{"compound": "YbH2", "space_group": "Pnma", "system": "+2% uniaxial strain along [100], other dimensions held", "method": "DFT-PBEsol", "remark": "doubtful", "maximum distance from Yb to its first-shell neighbors [Å]": 2.510}